{"formula": "Al3Ce", "sg": "Pm-3m, #221", "xc": "r2SCAN", "volume [Å³ per atom]": 20}
{"formula": "ordered In0.5Ga0.5F2", "sg": "P21/c, #14", "xc": "r2SCAN", "volume [Å³ per atom]": 15}